Simulation summary

RbInBr2 in Pmmn / r2SCAN+rVV10 / formation energy -1.32 eV per atom
Ni3Al9Si in #194 / r²SCAN / formation energy -0.31 eV per atom
Y4Mg5Zr in #123 / r²SCAN / formation energy -0.06 eV per atom
KHg2Br5 in P21/m / r2SCAN+rVV10 / formation energy -0.88 eV per atom
KGaSe2 in C2/c / r2SCAN+rVV10 / formation energy -1.13 eV per atom
La6SbAs3Se2 in C2/m / r2SCAN+rVV10 / formation energy -1.97 eV per atom
VCo5Ga4 in #123 / r²SCAN / formation energy -0.20 eV per atom
TiTcIrSn in #216 / r²SCAN / formation energy -0.59 eV per atom
TaRu4Ga3 in #139 / r²SCAN / formation energy -0.51 eV per atom
Sr2GaSbTe5 in #36 / r2SCAN+rVV10 / formation energy -1.04 eV per atom
LiNiIrO4 in Imma / r2SCAN+U / formation energy -1.32 eV per atom
Rb6Te2O9 in C2/c / r²SCAN / formation energy -1.56 eV per atom
Mg2ScNbN4 in #10 / r²SCAN / formation energy -1.44 eV per atom
Zr4BN in #74 / r²SCAN / formation energy -0.91 eV per atom
CaScPd2Al4 in #38 / r²SCAN / formation energy -0.73 eV per atom
Th6Mn23-type Y6Fe23 in #225 / r²SCAN / formation energy -0.02 eV per atom
VW4Si3 in I4/mcm / r²SCAN / formation energy -0.30 eV per atom
KHSO5·H2O in #15 / r2SCAN+rVV10 / formation energy -1.29 eV per atom
Cs2BeI5 in #8 / r2SCAN+rVV10 / formation energy -1.11 eV per atom
CaMg2RuH8 in P-3m1 / r²SCAN / formation energy -0.47 eV per atom
Na14Mg2S9 in P-3 / r²SCAN / formation energy -1.35 eV per atom
KBaTiF6 in #15 / r2SCAN+U / formation energy -3.70 eV per atom
KHoP4O12 in #15 / r²SCAN / formation energy -2.67 eV per atom
C2H4F2O6Pb2S2 in #15 / r2SCAN+rVV10 / formation energy -1.24 eV per atom